When In in Ag at 400 °C and −0.5 GPa is calculated with PBEsol energies in the five-frequency model (remark: positive pressure is hydrostatic tension), the Q (impurity diffusion) is 1.72 eV.